CsKNaP in P-3m1 | r2SCAN+D3(BJ) (remark: doubtful) | hole mass (harmonic mean over directions): 1.306 m_e
NbS2H in R3m | r2SCAN+D3(BJ) | hole mass (harmonic mean over directions): 0.930 m_e
Fr2VOF5 in I4mm | PBEsol (remark: doubtful) | hole mass (harmonic mean over directions): 3.561 m_e
Mg2Ge2PSb2As in C2 | PBEsol | hole mass (harmonic mean over directions): 0.122 m_e | shear modulus (Hill average): 21.32 GPa | Young's modulus (Hill average): 55.98 GPa | highest zone-centre vibration of the computed cell: 343.3 cm⁻¹ | energy of mixing from Mg2Ge2PAs3 and Mg2Ge2PSb3 in the C2 structure: 19.50 meV/atom | Poisson's ratio (Hill average): 0.313
KAuS3 in C2/c | OFR2 | hole mass (harmonic mean over directions): 1.316 m_e
Pd5O8 in F-43m | LDA (remark: doubtful: the gap is so narrow that the bands may be inverted) | hole mass (harmonic mean over directions): 2.671 m_e
BeZnGe2As4 in I-4 | LDA | hole mass (harmonic mean over directions): 0.115 m_e
Sr4Ta3NbO14 in Amm2 | r2SCAN (remark: doubtful) | hole mass (harmonic mean over directions): 2.151 m_e